{"compound": "NbWTa2Te8", "space_group": "Pmm2", "method": "MS0", "computed electronic band gap [eV]": 0.00}
{"compound": "WSe2F2", "space_group": "Cmcm", "method": "HLE17", "computed electronic band gap [eV]": 0.94}